DFT results

compound & symmetry & method & remark & LO phonon frequency at Γ [1/cm] & experiment \\
\hline
delafossite CuCrO2 & - & HSE06+D3 & the highest of several in any direction & 801 & - \\
cadmoselite (CdSe) & - & PBE+D3 & the highest of several in any direction & 200 & zone-centre LO phonon = 213 cm⁻¹ (wurtzite, A1, Raman) \\
delafossite CuInO2 & R-3m & DFT (LDA) & the highest of several in any direction & 727 & - \\
rock-salt AgF & Fm-3m & PBE+D3 & the same as its TO mode, since it is a metal in this method & 181 & zone-centre LO phonon = 9.6 THz (NaCl structure) \\